First-principles data

wurtzite GaN with Y on 33.3% of the cation sites, (0001) film at +2% biaxial strain, one quasi-random Ga32Y16N48 cell, lowest unconstrained path found for polarization reversal in 48 formula units
functional: LDA
remark: not checked against measurements
switching barrier: 51.5 meV per formula unit

Mg and Sn co-doped wurtzite AlN (12.5% and 12.5% of cation sites, respectively), no applied stress, one quasirandom Al36Mg6Sn6N48 supercell, lowest-energy route found for polarity inversion of 48 f.u., path unconstrained
functional: LDA
remark: not checked against measurements
switching barrier: 75.8 meV per formula unit

wurtzite GaN doped with 8.33% B on the cation sites, (0001) thin film, in-plane biaxial strain +3%, one Ga44B4N48 quasirandom supercell, homogeneous ferroelectric switching along the path through the planar h-BN-like configuration
functional: r²SCAN+rVV10
remark: not checked against measurements
switching barrier: 384.6 meV per formula unit
energy of the reversed state relative to the start, with the dopants left in place: 0.0 meV per formula unit

polar orthorhombic HfO2 with both Si substitution (3.12% of cation sites) and uncompensated O-site vacancies (3.12% of O sites), no applied stress, one quasirandom Hf31SiO62 supercell, lowest-energy route found for polarity inversion of 32 f.u., path unconstrained
functional: PBEsol
remark: not checked against measurements; the saddle is unconfirmed; a path that begins at a vacancy wasn't tried
switching barrier: 48.8 meV per formula unit

wurtzite GaN:Zn (12.5% of cation sites) with compensating N vacancies (4.17% of N sites), zero external stress, single Ga42Zn6N46 SQS cell, concerted ferroelectric switching via layered hexagonal geometry
functional: PBEsol
remark: not checked against measurements
switching barrier: 393.6 meV per formula unit
energy of the reversed state relative to the start, with the dopants left in place: 17.0 meV per formula unit

polar orthorhombic (space group No. 29, Pca2_1) ZrO2 containing Ta on 12.5% of cation sites and compensating cation-site vacancies on 3.12% of cation sites, zero pressure, single Zr27Ta4O64 SQS realization, uniform (no nucleation or domain walls) switching via Pbcm with through-plane O displacement past the cations
functional: r²SCAN+rVV10
remark: not checked against measurements
switching barrier: 125.3 meV per formula unit
energy of the reversed state relative to the start, with the dopants left in place: 2.9 meV per formula unit
spontaneous polarization (half the charge switched along c): 66.3 μC/cm²

Ca and Si co-doped wurtzite GaN (16.7% and 16.7% of cation sites, respectively), zero external stress, single Ga32Ca8Si8N48 SQS cell, concerted ferroelectric switching via layered hexagonal geometry
functional: PBEsol
remark: not checked against measurements
switching barrier: 379.3 meV per formula unit
energy of the reversed state relative to the start, with the dopants left in place: -2.1 meV per formula unit
spontaneous polarization (half the charge switched along c): 127.2 μC/cm²

HfO2:Zr in the polar orthorhombic phase at 50% cation substitution, the dopants filling adjacent (010) cation planes in turn, zero stress, Hf16Zr16O64 supercell, homogeneous switching with the polar and spacer layers exchanging roles
functional: r²SCAN+rVV10
remark: not checked against measurements; another path to the same state is lower
switching barrier: 98.9 meV per formula unit

polar orthorhombic (Pca21) Hf0.5Zr0.5O2 with Sb on 12.5% of the cation sites and compensating vacancies on 3.12% of the O sites, stress-free, one quasi-random Hf14Zr14Sb4O62 cell, lowest unconstrained path found for polarization reversal in 32 formula units
functional: HSE06 on r²SCAN+rVV10 geometries
remark: not checked against measurements
switching barrier: 31.9 meV per formula unit

polar orthorhombic (Pca21) Hf0.5Zr0.5O2 with Ga on 6.25% of the cation sites and compensating vacancies on 1.56% of the O sites, (001) film at +2% biaxial strain, one quasi-random Hf15Zr15Ga2O63 cell, uniform polarization reversal through the tetragonal structure
functional: LDA
remark: not checked against measurements; the tetragonal structure is distorted
switching barrier: 38.5 meV per formula unit
energy of the reversed state relative to the start, with the dopants left in place: 30.8 meV per formula unit
spontaneous polarization (half the charge switched along c): 41.8 μC/cm²

Mg and Si co-doped wurtzite AlN (16.7% and 16.7% of cation sites, respectively), zero external stress, single Al32Mg8Si8N48 SQS cell, concerted ferroelectric switching via layered hexagonal geometry
functional: PBEsol
remark: not checked against measurements
switching barrier: 207.0 meV per formula unit
energy of the reversed state relative to the start, with the dopants left in place: 0.8 meV per formula unit
spontaneous polarization (half the charge switched along c): 133.4 μC/cm²

wurtzite ZnO doped with 25% Mg on the cation sites, no applied stress, one quasirandom Zn36Mg12O48 supercell, lowest-energy route found for polarity inversion of 48 f.u., path unconstrained
functional: r²SCAN
remark: not checked against measurements
switching barrier: 57.7 meV per formula unit

wurtzite AlN doped with 8.33% B on the cation sites, (0001)-oriented film at -1% biaxial strain, single Al44B4N48 special quasirandom structure, lowest unconstrained polarization-switching path found for 48 formula units
functional: LDA
remark: not checked against measurements
switching barrier: 91.1 meV per formula unit

Mg and Si co-doped wurtzite AlN (12.5% and 12.5% of cation sites, respectively), no applied stress, one quasirandom Al36Mg6Si6N48 supercell, lowest-energy route found for polarity inversion of 48 f.u., path unconstrained
functional: PBEsol
remark: not checked against measurements
switching barrier: 75.4 meV per formula unit

polar orthorhombic (Pca21) ZrO2 with Ca on 3.12% of the cation sites and Mo on 3.12% of the cation sites, stress-free, one quasi-random Zr30CaMoO64 cell, uniform polarization reversal with the polar and spacer layers swapping roles
functional: PBEsol
remark: not checked against measurements
switching barrier: 30.7 meV per formula unit
energy of the reversed state relative to the start, with the dopants left in place: 0.1 meV per formula unit
spontaneous polarization (half the charge switched along c): 53.2 μC/cm²

polar o-phase (Pca21) ZrO2 containing uncompensated O vacancies at a site concentration of 4.69%, stress: 0, cell: Zr32O61, polarization reversal path: lowest found without constraints, formula units switched: 32
functional: HSE06 on r²SCAN+rVV10 geometries
remark: not checked against measurements; the saddle is unconfirmed; a path that begins at a vacancy wasn't tried
switching barrier: 38.0 meV per formula unit

Hf0.5Zr0.5O2 in the polar orthorhombic Pca2_1 structure with La replacing 6.25% and Y replacing 6.25% of the cations, charge-balanced by vacancies on 3.12% of the O sites, zero pressure, single Hf14Zr14La2Y2O62 SQS realization, uniform (no nucleation or domain walls) switching via Pbcm with through-plane O displacement past the cations
functional: PBEsol
remark: not checked against measurements
switching barrier: 156.6 meV per formula unit
energy of the reversed state relative to the start, with the dopants left in place: 33.8 meV per formula unit
spontaneous polarization (half the charge switched along c): 70.5 μC/cm²

wurtzite-structure GaN, (0001) film biaxially strained by 0%, P reversal in 48 f.u., lowest path found, path unconstrained
functional: PBEsol
remark: not checked against measurements
switching barrier: 120.1 meV per formula unit

polar orthorhombic (Pca21) ZrO2 with Gd on 6.25% of the cation sites, Ge on 3.12% of the cation sites and compensating vacancies on 1.56% of the O sites, stress-free, one quasi-random Zr29Gd2GeO63 cell, lowest unconstrained path found for polarization reversal in 32 formula units
functional: LDA
remark: not checked against measurements; its saddle is one of uniform reversal
switching barrier: 23.8 meV per formula unit

wurtzite AlN with Mg on 2.08% of the cation sites and O on 2.08% of the anion sites, stress-free, one quasi-random Al47MgN47O cell, uniform polarization reversal through the layered hexagonal structure
functional: r²SCAN
remark: not checked against measurements
switching barrier: 222.3 meV per formula unit
energy of the reversed state relative to the start, with the dopants left in place: 0.0 meV per formula unit

polar orthorhombic (Pca21) ZrO2 with Te on 12.5% of the cation sites, stress-free, one quasi-random Zr28Te4O64 cell, uniform polarization reversal through the tetragonal structure
functional: PBEsol
remark: not checked against measurements; the tetragonal structure is distorted
switching barrier: 77.6 meV per formula unit
energy of the reversed state relative to the start, with the dopants left in place: 1.7 meV per formula unit
spontaneous polarization (half the charge switched along c): 45.3 μC/cm²

Pca21 La:ZrO2 (6.25% La on the cation sublattice, 1.56% compensating V_O on the O sublattice, dopants filling adjacent (001) cation planes in sequence), homogeneous switching, Pca2_1 → Pbcm → Pca2_1 with O crossing the cation planes, stress-free Zr30La2O63 cell
functional: r²SCAN
remark: not checked against measurements
switching barrier: 120.1 meV per formula unit
energy of the reversed state relative to the start, with the dopants left in place: 0.9 meV per formula unit
spontaneous polarization (half the charge switched along c): 62.8 μC/cm²

wurtzite Al0.67Sc0.33N:Ca (12.5% of cation sites) with compensating N vacancies (4.17% of N sites), no applied stress, one quasirandom Al26Sc16Ca6N46 supercell, lowest-energy route found for polarity inversion of 48 f.u., path unconstrained
functional: HSE06 on r²SCAN+rVV10 geometries
remark: not checked against measurements
switching barrier: 32.7 meV per formula unit

wurtzite Ga0.75Sc0.25N doped with 4.17% Gd on the cation sites, no applied stress, one quasirandom Ga34Sc12Gd2N48 supercell, lowest-energy route found for polarity inversion of 48 f.u., path unconstrained
functional: r²SCAN
remark: not checked against measurements
switching barrier: 82.9 meV per formula unit

polar orthorhombic (Pca21) ZrO2 with Ti on 6.25% of the cation sites, (111) film at 0% biaxial strain, one quasi-random Zr30Ti2O64 cell, uniform polarization reversal with the polar and spacer layers swapping roles
functional: r²SCAN
remark: not checked against measurements
switching barrier: 33.9 meV per formula unit
energy of the reversed state relative to the start, with the dopants left in place: 0.0 meV per formula unit
spontaneous polarization (half the charge switched along c): 49.0 μC/cm²

polar orthorhombic Hf0.5Zr0.5O2 (space group 29) with a cation-site Ti fraction of 6.25%, (001)-oriented film at +2% biaxial strain, single Hf15Zr15Ti2O64 special quasirandom structure, lowest unconstrained polarization-switching path found for 32 formula units
functional: LDA
remark: not checked against measurements; the path passes a structure below both polar states; its saddle is one of uniform reversal
switching barrier: 10.8 meV per formula unit

wurtzite GaN with Sc on 50% of the cation sites, (0001) film at -3% biaxial strain, one quasi-random Ga24Sc24N48 cell, uniform polarization reversal through the layered hexagonal structure
functional: HSE06 on r²SCAN+rVV10 geometries
remark: not checked against measurements
switching barrier: 377.7 meV per formula unit

barium-doped HfO2 in the polar Pca2_1 phase, Ba on 9.38% of cation sites with compensating V_O on 4.69% of O sites, zero pressure, single Hf29Ba3O61 SQS realization, uniform (no nucleation or domain walls) switching via Pbcm with through-plane O displacement past the cations
functional: r²SCAN+rVV10
remark: not checked against measurements; a more distorted form of the stress-free polar phase is lower; includes an atom's hop to another site
switching barrier: 101.8 meV per formula unit
energy of the reversed state relative to the start, with the dopants left in place: -63.8 meV per formula unit
spontaneous polarization (half the charge switched along c): 64.7 μC/cm²

wurtzite GaN:Be (18.8% of cation sites) with compensating N vacancies (6.25% of N sites), zero external stress, single Ga39Be9N45 SQS cell, concerted ferroelectric switching via layered hexagonal geometry
functional: HSE06 on r²SCAN+rVV10 geometries
remark: not checked against measurements
switching barrier: 414.0 meV per formula unit

beryllium-doped HfO2 in the polar Pca2_1 phase, Be on 6.25% of cation sites with compensating V_O on 3.12% of O sites, zero stress, single Hf30Be2O62 SQS cell, homogeneous polarization switching with polar and spacer layers interchanged
functional: r²SCAN+rVV10
remark: not checked against measurements; another path to the same state is lower
switching barrier: 74.7 meV per formula unit

polar orthorhombic (Pca21) HfO2 with Zr on 75% of the cation sites, with the dopants filling adjacent cation planes in turn, normal to the polar phase's b axis, stress-free, Zr24Hf8O64 cell, uniform polarization reversal with the polar and spacer layers swapping roles
functional: HSE06 on r²SCAN+rVV10 geometries
remark: not checked against measurements; may be too low, as this method's own top may lie elsewhere; another path to the same state is lower
switching barrier: 51.8 meV per formula unit

polar orthorhombic ZrO2 (space group 29) with a cation-site Ge fraction of 6.25%, +2% biaxially strained (111) film, disorder represented by a single Zr30Ge2O64 SQS, concerted polarization flip, polar and spacer layers exchanging roles
functional: r²SCAN+rVV10
remark: not checked against measurements; the polar phase is strongly distorted
switching barrier: 6.7 meV per formula unit
energy of the reversed state relative to the start, with the dopants left in place: 0.0 meV per formula unit
spontaneous polarization (half the charge switched along c): 35.3 μC/cm²
spontaneous polarization (normal to the film): 20.1 μC/cm²